Simulation summary

We ran r2SCAN on the (001) C4 Sc3 Tc1 surface (Immm) and found that its surface energy σ is 1.8 J m⁻².
We ran r2SCAN+rVV10 on the (111̄) Be5 F12 Li1 N1 O1 surface (Cm) (remark: may be polar) and found that its surface energy σ is 0.3 J m⁻².
We ran r2SCAN on the (210) Cu1 Li1 O1 surface (I4/mmm) and found that its surface energy σ is 0.6 J m⁻².
When the (130) Ge3 Y1 surface (Cmcm) is calculated with LDA, the surface energy σ is 1.1 J m⁻².
When the (012) ordered Mg₀.₅Zn₀.₅Cl₂ surface (P2₁/c) is calculated with r2SCAN, the surface energy σ is 0.1 J m⁻².
When the (112̄2) Bi2 Mn3 Sb1 surface (P6₃/mmc) is calculated with r2SCAN, the surface energy σ is 0.8 J m⁻².
When the (102) surface of LaNiN (P42/mmc) (no spin) is calculated with r2SCAN, the surface energy σ is 1.2 J m⁻².
We ran r2SCAN on the (001) Ge2 Mg2 Pd1 Zn1 surface (P4̄m2) and found that its surface energy σ is 0.8 J m⁻².
We ran r2SCAN+rVV10 on the (211) In4 Se1 surface (I4/m) (remark: perhaps lowered by a distortion) and found that its surface energy σ is 0.3 J m⁻².
We ran r2SCAN+rVV10 on the (100) ordered In₀.₂Al₀.₈Sb surface (I4̄) and found that its surface energy σ is 0.8 J m⁻².
We ran r2SCAN+rVV10 on the (101̄7) B2 Mg1 N2 surface (R3̄m) and found that its surface energy σ is 0.9 J m⁻².
We ran r2SCAN on the (0001) surface of PtAl3O6H2 (P-3m1) and found that its surface energy σ is 0.7 J m⁻².
We ran r2SCAN on the (011̄2) Ga1 N4 P1 Si1 surface (R3̄) and found that its surface energy σ is 2.4 J m⁻².
When the (0001) Hf6 O1 surface (P3̄1c) is calculated with r2SCAN, the surface energy σ is 1.8 J m⁻².
We ran r2SCAN on the (102) surface of ZnInAlGeSb4 (I-4) and found that its surface energy σ is 0.6 J m⁻².
We ran r2SCAN+rVV10 on the (102) As8 Cd1 In4 Sn2 Zn1 surface (P4̄2m) and found that its surface energy σ is 0.7 J m⁻².